Calculated properties

Ag₃Br₂F in Cmc2₁ by r²SCAN → conduction-band effective mass 0.27 mₑ